With r2SCAN + spin-orbit coupling, we obtain for electron transport in monoclinic LaSbF8 in P21/m, monoclinic a peak τ-scaled power factor σS²/τ at room temperature of 4.0 ×10¹⁰ W/(m K² s), a peak τ-scaled power factor σS²/τ at 600 K of 10 ×10¹⁰ W/(m K² s) and a peak τ-scaled power factor σS²/τ at 900 K of 15 ×10¹⁰ W/(m K² s).
Calculations on electrons in MgTi2O5 in Cmc21 with r2SCAN + spin-orbit coupling yield a peak τ-scaled power factor σS²/τ at room temperature of 13 ×10¹⁰ W/(m K² s), a peak τ-scaled power factor σS²/τ at 600 K of 25 ×10¹⁰ W/(m K² s) and a peak τ-scaled power factor σS²/τ at 900 K of 31 ×10¹⁰ W/(m K² s).
Calculations on holes in Na3In(PO4)2 in C2/m with r2SCAN + spin-orbit coupling yield a maximum S²σ/τ at room temperature for abs(S) ≥ 100 μV/K of 7.1 ×10¹⁰ W/(m K² s).
With r2SCAN + spin-orbit coupling, we obtain for hole-type charge carriers in rhombohedral AlIn3O6 in R-3, rhombohedral a peak τ-scaled power factor σS²/τ at room temperature of 19 ×10¹⁰ W/(m K² s), a peak τ-scaled power factor σS²/τ at 600 K of 22 ×10¹⁰ W/(m K² s) and a peak τ-scaled power factor σS²/τ at 900 K of 22 ×10¹⁰ W/(m K² s).
With r2SCAN + spin-orbit coupling, we obtain for hole-type charge carriers in trigonal BaGeTeO6 in P312, trigonal a peak τ-scaled power factor σS²/τ at room temperature of 24 ×10¹⁰ W/(m K² s), a peak τ-scaled power factor σS²/τ at 600 K of 25 ×10¹⁰ W/(m K² s) and a peak τ-scaled power factor σS²/τ at 900 K of 24 ×10¹⁰ W/(m K² s).
Calculations on electrons in RuAsP in Pmn21 with HSE06 + spin-orbit coupling yield a peak τ-scaled power factor σS²/τ at room temperature of 8.1 ×10¹⁰ W/(m K² s), a peak τ-scaled power factor σS²/τ at 600 K of 22 ×10¹⁰ W/(m K² s) and a peak τ-scaled power factor σS²/τ at 900 K of 47 ×10¹⁰ W/(m K² s).
With HSE06 + spin-orbit coupling, we obtain for electron transport in orthorhombic SnCdAg2Te2Se2 in Fmm2, orthorhombic a peak τ-scaled power factor σS²/τ at room temperature of 1.8 ×10¹⁰ W/(m K² s), a peak τ-scaled power factor σS²/τ at 600 K of 6.6 ×10¹⁰ W/(m K² s) and a peak τ-scaled power factor σS²/τ at 900 K of 14 ×10¹⁰ W/(m K² s).
Calculations on hole-type charge carriers in triclinic Nb3Y11O24 in P1, triclinic with HSE06 + spin-orbit coupling (remark: The holes are so heavy that they may hop rather than move in bands, which the calculation assumes) yield a peak τ-scaled power factor σS²/τ at room temperature of 6.3 ×10¹⁰ W/(m K² s), a peak τ-scaled power factor σS²/τ at 600 K of 6.4 ×10¹⁰ W/(m K² s) and a peak τ-scaled power factor σS²/τ at 900 K of 6.2 ×10¹⁰ W/(m K² s).